DFT results

MoTiCSi [R3m], at 6 GPa
functional: LDA
density of states within about 0.2 eV of the Fermi level: 0.780 states/eV per atom
mean Fermi velocity: 3.445 10⁵ m/s